DFT results

With GGA-PBEsol, we obtain for monoclinic MnFe$_{3}$N$_{4}$ in Pc, #7 a density of states within about 0.4 eV of the Fermi level of 0.732 states/eV per atom.

With HSE, we obtain for trigonal Zr$_{2}$Nb$_{3}$CrN$_{6}$ in P3m1, #156 (antiferromagnetic order between adjacent (10$\bar{1}$0) planes) a density of states within about 0.4 eV of the Fermi level of 0.297 states/eV per atom and a largest spin moment on one atom of 2.409 μB.

With vdW-DF2, we obtain for orthorhombic ZrNbZn$_{6}$ in Cmmm, #65 (ordered, space group Cmmm) a density of states within about 0.4 eV of the Fermi level of 0.521 states/eV per atom.

Calculations on orthorhombic RhNi$_{6}$AgAl$_{8}$ in Cmmm, #65 with GGA-PBEsol yield a density of states within about 0.4 eV of the Fermi level of 0.404 states/eV per atom.

With GGA-PBEsol, we obtain for monoclinic Hf$_{3}$PdSi$_{3}$ in C2/m, #12 a density of states within about 0.4 eV of the Fermi level of 0.413 states/eV per atom.

Calculations on trigonal Pd$_{7}$Ge$_{2}$Si$_{2}$ in P3m1, #156 with r²SCAN+rVV10 yield a density of states within about 0.4 eV of the Fermi level of 0.307 states/eV per atom.

With r²SCAN, we obtain for orthorhombic NbVN$_{2}$ in Fdd2, #43 a density of states within about 0.4 eV of the Fermi level of 0.181 states/eV per atom and an energy relative to the Imm2 order of 8.600 meV/atom.

With OFR2, we obtain for SrCaAu2F8 in I422 (remark: doubtful: a missing or small moment may come from starting with too little spin, or none) a density of states within about 0.4 eV of the Fermi level of 0.436 states/eV per atom.

With GGA-PBEsol, we obtain for tetragonal HfZrTi$_{2}$Cu$_{4}$Si$_{8}$ in I4mm, #107 (+1.5% shear, axes [110] and [001]) a density of states within about 0.4 eV of the Fermi level of 0.400 states/eV per atom, an energy relative to the unstrained cell of 1.191 meV/atom and a shear stress of 1.800 GPa.

With rVV10, we obtain for trigonal Hf$_{2}$TiV$_{2}$Se$_{10}$ in P$\bar{3}$m1, #164 a density of states within about 0.4 eV of the Fermi level of 0.492 states/eV per atom, a spin polarisation near the Fermi level of 55.99 %, a largest spin moment on one atom of 1.292 μB, a magnetocrystalline anisotropy (positive for an easy axis) of -0.072 meV/atom, a magnetocrystalline anisotropy per volume (positive for an easy axis) of -0.493 MJ/m³ and an orbital moment of the most magnetic element of -0.024 μB.

With BEEF-vdW, we obtain for tetragonal PtFe$_{6}$Ni$_{7}$ in P4/mmm, #123 (external pressure of 4.5 GPa) (remark: doubtful: the average over energy may be far from the value at the Fermi level itself, and can even change the other way) a density of states within about 0.4 eV of the Fermi level of 0.854 states/eV per atom.

With HSE, we obtain for trigonal Sn$_{5}$Pb$_{4}$Si$_{3}$ in P3m1, #156 (external pressure of 2 GPa) a density of states within about 0.4 eV of the Fermi level of 0.123 states/eV per atom.

With TM, we obtain for orthorhombic ZrTaNbMoS$_{8}$ in Pmm2, #25 (remark: doubtful: a missing or small moment may come from starting with too little spin, or none) a density of states within about 0.4 eV of the Fermi level of 0.518 states/eV per atom and a largest spin moment on one atom of 0.001 μB.

With HSE, we obtain for orthorhombic Ti$_{2}$Co$_{2}$SiGe in Pmc2$_{1}$, #26 (ordered Pmc21 structure with 67% unlike-atom pairs) a density of states within about 0.4 eV of the Fermi level of 0.500 states/eV per atom.

With r²SCAN, we obtain for tetragonal HfZrPd$_{6}$ in P4/mmm, #123 (remark: doubtful: the average over energy may be far from the value at the Fermi level itself, and can even change the other way) a density of states within about 0.4 eV of the Fermi level of 0.577 states/eV per atom.

Calculations on HfFeRhIn in F-43m with LDA yield a density of states within about 0.4 eV of the Fermi level of 0.526 states/eV per atom.